Computed values

pristine molybdenum (110) substrate, C atom (in C5H15N2Si; bonded to 3 H and N; C-N 1.45 Å; one of 2 alike) of reacted SiMe2(NMe2)2 (split into C5H15N2Si (on Mo) and CH3 (on Mo)), adsorbed at a surface density of 0.89 × 10¹⁴ per cm² by r2SCAN+rVV10 (remark: other products may be lower) → shortest C–H bond length 1.09 angstrom, C-H bond length (max) 1.10 angstrom, height above the topmost non-hydrogen atom of the adsorbate-free surface 3.6 angstrom
amorphous Ga-Zn-O with Ga:Zn = 5:1, Ga atom (neighbours O at 1.84, 1.86 and 1.89 Å; nearest metal Ga at 2.96 Å; 1.66 Å from the defect) with the most spin in its sphere at an O vacancy (charge +1; the missing O was bonded to 3 Ga; nearest metals Ga at 1.7 Å, Ga at 1.9 Å, Ga at 2.1 Å, Ga at 2.8 Å and Zn at 3.1 Å) by DFT-r2SCAN (remark: not checked against measurements; a learned potential made the glass; this method's Ga and In couplings were 30 to 70% too small in two measured radicals; the isotropic part lacks core polarization; this form is never the stable one in HSE06) → isotropic ⁶⁹Ga hyperfine interaction A_iso 1843 MHz, gallium-69 principal hyperfine value of least magnitude 1775 MHz, intermediate-magnitude principal component of the gallium-69 hyperfine interaction 1776 MHz, gallium-69 principal hyperfine parameter A of largest magnitude 1977 MHz
gas-phase reaction Ga(CH2Ph)Cl2 → GaCl2 + CH2Ph by PBE0-D3(BJ) → d(Ga-C) to the leaving ligand in the reactant 1.951 angstrom, total Mayer-Wiberg bond order to the leaving ligand 0.83, relaxed force constant of the dissociating bond 229 N/m, net charge on the dissociating ligand in the undissociated reactant from Bader analysis -0.30 e, electronic dissociation energy with fragments kept at their geometries in the reactant 306 kJ mol⁻¹
+2 charged peroxide defect (self-trapped holes) in amorphous InGaZnO₄ with a low density of 4.75 g cm⁻³, location: within a few Å of O (VBM site), original bonds: Zn 2.00 Å, Zn 2.07 Å, Zn 2.18 Å, In 2.20 Å by DFT-r2SCAN (remark: a learned potential made the glass; not checked against measurements, and a related check on crystals missed; a single hole may be bound too weakly; one site in one model; the holes would rather be in the valence band) → effective U parameter (correlation energy) 0.56 eV